## ordered In$_{0.75}$Al$_{0.25}$As$_{0.75}$Sb$_{0.25}$ (R3m, rhombohedral)
r2SCAN results
remark: without LO-TO splitting
highest Γ-point phonon frequency: 317 cm⁻¹

## ordered Mg$_{0.5}$Zn$_{0.5}$SiSb$_{1.5}$P$_{0.5}$ (P1, triclinic), uniaxially strained by -0.8% along [001]
r2SCAN results
ΔE vs. the undeformed cell: 0.450 meV atom⁻¹
uniaxial tensile stress (negative in compression): -0.683 GPa

## ZnAg$_{2}$GeS$_{2}$Se$_{2}$ (Fmm2, orthorhombic)
r2SCAN results
V/N: 23.1 Å³/atom

## Pb$_{3}$SSe$_{2}$ (C2/m, monoclinic)
HSE06 results
a: 7.474 angstrom
b lattice parameter: 4.315 angstrom
unit-cell edge length c: 10.57 angstrom
mass density: 7.905 g cm⁻³
average nearest-neighbour interatomic distance: 3.039 angstrom
average distance d$_{avg}$ from Se to the 6 nearest atoms: 3.077 angstrom